Simulation summary

formation of Al(CH3CH(CH2)CH3)2Cl* and Ti(CH3)Cl2* from Al(CH3CH(CH2)CH3)2* and Ti(CH3)Cl3* on the Al termination of γ-TiAl(110); harmonic transition-state theory on r2SCAN+rVV10//rev-vdW-DF2 (remark: the same calculation in rev-vdW-DF2 missed its lab check on barriers; only an estimate, as no saddle converged; the slab's lower magnetic state isn't used); 200 °C forward rate constant per site at unit coverages, log10(k/s⁻¹): 7.3; 300 °C forward rate constant per site at unit coverages, log10(k/s⁻¹): 8.4; 400 °C forward rate constant per site at unit coverages, log10(k/s⁻¹): 9.1
hexagonal close-packed rhenium, r²SCAN geometry; HSE06 hybrid DFT (remark: the lattice has imaginary phonons at 295 K in one or more functionals); mean Fermi velocity v_F: 8.04 ×10⁵ m/s
gaseous YCl3(C2H4), name: trichloro(ethylene)yttrium; ωB97X-D3(BJ); largest angle subtended at Y by two Cl atoms: 119 °
aluminum-rich antiphase boundary in CsCl-type NiAl lying on (1 0 0) with a phase shift of 1/2[1 -1 1]; RPBE (remark: not checked against measurements); APB formation energy per unit area, elemental Al as the reservoir: 0.227 J m-2
adsorbed CH3NHC on the Ni-terminated (100) surface of δ-Ni2Si (axis convention b < a < c); rev-vdW-DF2; net adsorbate charge (Bader partitioning of the electron density): -0.82 e; ΔWF on adsorption, 1.05 nm² per adsorbate: -0.91 eV; highest harmonic wavenumber of the adsorbate: 3360 cm^-1
TiSi(210) surface reaction C2H5* → C2H4* + H* (Si-terminated slab, cell edges b < c < a); rev-vdW-DF2 (remark: not checked against measurements); ΔE_rxn (species adsorbed separately): 0.29 eV
α-cristobalite SiO2(101) with 4.9 Q³ silanols/nm², O atom (in C3H11HfO6Ti; bonded to C and Ti; one of 2 alike) of the adsorbed product of the step Hf-O-H* + Ti(OMe)4 → Hf-O-Ti(OMe)3* + MeOH (earlier: HfCl4 binds at O-H and loses Cl as HCl, then H2O replaces the grafted group's Cl with OH, releasing HCl (three times)), at a coverage of 0.61/nm²; r2SCAN ΔSCF on r2SCAN+rVV10 geometries (remark: its lab check passed, but had no case like this; the product may have lower forms); O 1s core ionization energy (relative to the vacuum level of the surface with no adsorbate, calibrated using one experimental peak): 537.56 eV; O 1s CLS relative to the substrate component: -0.41 eV; O 1s core-level shift excluding final-state screening, relative to the same line of the substrate: 0.18 eV; final-state contribution to the O 1s core-level shift relative to the substrate peak: -0.59 eV
initially bare Cu(111), after adsorbing 13.7 Br per nm², removal of one surface atom as CuBr(g), 0.66 nm² cell; r2SCAN+rVV10 (remark: not checked against measurements; a rebuilt layer, which a real surface needn't reach; an upper bound); lowest removal energy found among the sites, with any ligands supplied by the surface: 3.23 eV
AuCu3-type YSn3 [No. 221]; DFT (PBEsol) (remark: not checked against measurements; the phonons aren't converged); ρ₀λ product (constant mean free path approximation): 9.06 ×10⁻¹⁶ Ω m²
Y3Al5O12 garnet, lanthanum-for-aluminum substitution, substitutional site 16a, coordination number 6 with O ligands, mean bond length at the site 1.92 Å; HSE06 hybrid DFT (remark: less sure for a partly filled d or f shell; a charge may not be stable; the host's gap may be too narrow); E(+1/0) - E_VBM: 0.40 eV; E_CBM - E(+1/0): 5.90 eV
Si on the Al site at the coincidence interface between RuAl(110) and N-terminated TiN(111), on the most strongly compressed Al site, 1.64 nm²/solute, 13:21 matched surface cells, rotated 11.3°, TiN strained by 1.7%/-1.2%; r2SCAN meta-GGA (remark: not checked against measurements; an idealized interface, with no sites tried inside the TiN); E_seg vs. substitutional solute in bulk RuAl (E_seg < 0: segregation favored): 1.02 eV
NH2/NH-terminated a-Si3N4 (4.3 NH2 nm⁻², 4.3 NH nm⁻²), C atom (in CO2; bonded to 2 O, and to N of the surface) of reacted CO2 (turned into CH2NO2 (with NH2 from the slab, on Si)), at a coverage of 0.86/nm²; r2SCAN ΔSCF on r2SCAN+rVV10 geometries (remark: its lab check passed, but had no case like this; one small patch, and a learned potential made the glass; the surface is metastable, as it has a lower form; other products may be lower; less sure, as electrons probably drifted into a level that the hole pulls down); C 1s core ionization energy (relative to the vacuum level of the surface with no adsorbate, calibrated using one experimental peak): 294.18 eV
one Al adatom on a bare (010)-oriented NiSi surface (Pnma cell with its shortest axis along b); RPBE (remark: the same calculation in r2SCAN+rVV10 missed its lab check on metal adatoms; the thin slab distorts; the surface is metastable, as it has a lower form); adsorption energy referenced to the isolated gas-phase atom (negative if bound): -3.800 eV
gadolinium and silicon co-doped monoclinic ZrO2 (P21/c) on 12.5% and 6.25% of cation sites respectively, with 3.12% of O sites vacant for charge compensation, fully relaxed, single Zr26Gd4Si2O62 SQS; r2SCAN+rVV10 (remark: not checked against measurements; the polar phase is strongly distorted); energy difference from the polar Pca2_1 phase, E − E(Pca2_1): 10.0 meV per formula unit
AlMe3 adsorbed on Si(100)-(2×1), with one NH2 and one H on each dimer, and every NH2 on the same side of the row, adsorbed as the whole molecule, 0.85 per square nanometre; r2SCAN+rVV10; minimum Al-N distance between adsorbate Al and surface N: 2.04 Å; largest-magnitude change in Al-C bond length on adsorption (signed): 0.040 Å
aqueous cleavage of the Si-O bond of SiF2-O in the ring SiF2O(SiH2O)3 (a cluster model of SiO2) by HF2⁻, 3 additional explicit H₂O, etchant at 1 mol L⁻¹, associative reaction path; r2SCAN-D4/SMD//B3LYP-D4 (remark: this method missed its lab check; in ωB97M-V/SMD it lies below a neighboring minimum, so is no barrier from that side); ΔG‡ for H transfer via TS3 measured from the separated reactants at 25 °C: -25.0 kJ/mol